Calculated properties

1L-Ga₂Se₃ (α-In₂Se₃ type), at +1% biaxial strain, in a form with sixfold metals and the middle anion centred (AbCaB), on the polar form's lattice / r²SCAN+rVV10 (remark: not checked against measurements) / energy relative to the polar form 508.80 meV per 5-atom cell
1L-In₂S₃ (α-In₂Se₃ type), at +1% biaxial strain, in a form that is polar, but stacked as AbBaC, on the polar form's lattice / PBEsol (remark: not checked against measurements) / energy relative to the polar form 5.25 meV per 5-atom cell